First-principles data

At the RPBE level, interstitial Ar in Co (space group Fm-3m) (ferromagnetic, most stable site, Ar next to 4 Co) shows a lowest of the three local vibrational mode energies of Ar (host atoms fixed) of 42 meV, a ħω_2 of Ar in the frozen host (ω_1 ≤ ω_2 ≤ ω_3) of 42 meV and an energy of the highest of the three local vibrational modes of Ar in a frozen host lattice of 42 meV. According to binary-encounter-Bethe (BEB) theory on Hartree-Fock orbitals with an ωB97M-V threshold, gaseous AsCl2(OiPr) (name: dichloro(isopropoxy)arsine) (remark: not checked against measurements) has an electron energy at the ionization cross section maximum of 76 eV. According to ωB97X-D3(BJ), the gas-phase ligand exchange Ta((CH3)3CN)(N(CH3)2)3 + Al(CH3)3 → Ta((CH3)3CN)(N(CH3)2)2(CH3) + Al(N(CH3)2)(CH3)2 has an interatomic distance R(Ta-C) of the newly created bond in the first product of 2.19 angstrom, a Ta–C Mayer bond order in the first product (new bond) of 1.05, a Hirshfeld partial charge on the Ta atom of the first product of 0.66 e, a d(Al–N) of the new bond in the second product of 1.78 angstrom, a second-product Mayer bond order for the newly created Al–N bond of 1.14 and a partial atomic charge of aluminum in the second product (Hirshfeld method) of 0.57 e. At the r2SCAN-D4/SMD//B3LYP-D4 with no outer waters level, the aqueous-phase reaction [Hf(OH)₂(H₂O)₆]²⁺ + C₂H₅NO₂ → [Hf(C₂H₄NO₂)(OH)(H₂O)₄]²⁺ + 3 H₂O (ligand, in any protonation state: acetohydroxamate) (remark: not checked against measurements, and ωB97M-V/SMD's mean absolute error on binding constants is 9.3 log units) shows a log_10 K (25 °C) of 11.6. At the PBEsol level, a kink in the [-111]-oriented step on the (211) surface of Mo (molybdenum) (space group Im-3m) (unreconstructed, from the vicinal (15 5 8) surface with kinks 8.1 Å apart and terraces 10.6 Å wide, for the Mo atom with 9 neighbours within 3.25 Å) shows an outward displacement from the bulk position normal to the vicinal surface of -0.14 angstrom, a mean bond strain with respect to the bulk crystal of -2.0 % and a mean energy of the filled d states (E_F set to zero) of -2.18 eV. At the r2SCAN level, a Ga atom (with a share of the trapped electrons; neighbours O at 1.89, 1.90 and 2.06 Å; nearest metal Ga at 2.43 Å; 1.8 Å from the defect) at an O vacancy (charge 0; the missing O was bonded to 3 Ga; nearest metals Ga at 1.3 Å, Ga at 1.8 Å, Ga at 2.9 Å, Zn at 3.4 Å and Ga at 3.5 Å) in amorphous oxide of Ga and Zn in the atomic ratio 2:1 (remark: such values missed their lab check; a learned potential made the glass; includes a lasting rearrangement of the glass) shows a ⁷¹Ga quadrupolar coupling constant C_Q of 30.8 MHz and an asymmetry η_Q of the quadrupole coupling tensor of 0.82. At the r2SCAN level, an In atom (bonded to 5 O; 3.12 Å from the defect) at interstitial H (charge +1; as a hydroxyl; nearest metals Ga at 2.4 Å, Ga at 2.6 Å, In at 2.8 Å, In at 3.1 Å and Zn at 3.3 Å) in low-density a-InGaZnO₄ (ρ = 5.24 g/cm³) (remark: not checked against measurements; a learned potential made the glass; includes a lasting rearrangement of the glass; without the cell's charged background, about 0.2 eV higher per unit of positive charge; with the core hole its sign may differ) shows an In 1s XPS binding energy shift (initial-state approximation) referenced to the mean of all In sites in the defect-free film of -0.21 eV and an initial-state chemical shift of the In 1s XPS binding energy from the same atom's defect-free value of 0.29 eV. According to r2SCAN+rVV10, an O vacancy near the interface of amorphous SiO₂ on single-layer MoS₂ (8.0 Å into the amorphous SiO2 from interface 1, total charge 0, reaction: Si-Si + a free H atom → Si• + H-Si, or a bridge of H) (remark: one path at one site in one model; may include a change elsewhere in the stack; the start is hardly a minimum; not checked against measurements) has an initial-state energy referenced to the neutral site and a free hydrogen atom of -0.08 eV. At the ωB97X-D3(BJ) level, the gas-phase formation of ReCl₄I and AlClI₂ from ReCl₅ and AlI₃ via ligand exchange shows a Re–Cl interatomic distance for the bond that reacts in the first reactant of 2.29 angstrom, a MBO of the reacting Re–Cl bond in reactant 1 of 1.04, a Hirshfeld charge q_Re in reactant 1 of 0.46 e, an Al–I interatomic distance for the bond undergoing reaction in the second reactant of 2.43 angstrom, a Mayer bond order of the reacting Al-I bond in the second reactant of 1.29 and an Al Hirshfeld charge (reactant 2) of 0.35 e. According to r2SCAN on HSE06 geometries, a substitutional Zn impurity at the Al site paired with a substitutional N impurity at the O site in alpha-alumina (charge 0, spin 1, about C1 symmetry, nucleus: Al with 5 O at 1.84 to 1.97 Å and 1 N at 1.90 Å, 1.9 Å from the atom with the most spin) (remark: the isotropic part lacks core polarization) has an a_iso(²⁷Al) of -23.5 MHz and an axial part b of the aluminum-27 hyperfine interaction (A∥ = A_iso + 2b) of 0.86 MHz. According to HSE06, a substitutional Cu impurity at the Si site in 3C-silicon carbide (3C polytype, charge -1, spin 1, about C3v symmetry, nucleus: Si with 4 C at 1.86 to 1.90 Å, 3.06 Å from the atom with the most spin, mean of 6 alike) (remark: the isotropic part lacks core polarization) has an isotropic part of the ²⁹Si hyperfine tensor of 5.01 MHz and an anisotropic ²⁹Si hyperfine constant b (A∥ = a + 2b) of -0.58 MHz. At the r2SCAN + Landauer transport level, Mg solute at the Σ = 27 (115)[1-10] symmetrical tilt boundary in face-centred cubic Cu (substituting for Cu, 3.01 solute atoms per nm²) (remark: this method missed its lab check on pure metals' clean boundaries; may depend on the cell's size; may not be converged) shows an impurity-induced excess boundary resistance (resistance × area) of 0.024 fΩ m², a Sharvin-corrected specific resistance of 0.146 fΩ m², an average electron reflection coefficient of 14.1 % and a Landauer–Büttiker conductance per unit area of 0.9700 ×10¹⁵ S/m². At the r2SCAN+rVV10 level, the F adatom on freestanding monolayer 2H-MoS₂ under 2% biaxial tensile strain shows a lowest-energy charge state for a mid-gap Fermi level of 0.00 e. At the harmonic transition-state theory on r2SCAN+rVV10//rev-vdW-DF2 level, Ir(CH₂CHCH₂)₃* → Ir(CH₂CHCH₂)₂* + CH₂CHCH₂* on NH/Ir(111) (NH precoverage = 3.7 nm⁻²) (1.61 nm² cell) (remark: the same calculation in rev-vdW-DF2 missed its lab check on clean surfaces' barriers; counts from the reactant's rearranged layer; the top may be too high, as its layer is in a higher form than the reactant's; the search may have missed a lower arrangement of the layer; any barrier to entering the layer is left out; DFT didn't follow the whole path; the saddle is mainly another motion than the bond's breaking; may be too fast, as any rise to the separated fragments isn't counted) shows a log10 γ (reaction probability per gas-phase collision with the surface, no blocking by the layer, 300 °C) of -2.8. At the r2SCAN-D4//ωB97X-D3(BJ) level, the reactant complex of the gas-phase insertion TaH3Cp2 + SiF2 → TaH2(SiHF2)Cp2 (singlet) (remark: not checked against measurements) shows a ΔH(298 K) relative to separated reactants of -69.2 kJ mol⁻¹. According to r2SCAN+rVV10//rev-vdW-DF2, the reaction NiCp(NO)* → Ni(Cp)* + NO* on Si-terminated NiSi2(111) precovered with 5.2 CH3 per nm² (1.15 nm² cell) (remark: the same calculation in rev-vdW-DF2 missed its lab check on clean surfaces' barriers; it binds differently on the clean surface) has a coverage-induced shift of the transition-state energy from its clean-surface value, both relative to the gas phase of 0.64 eV.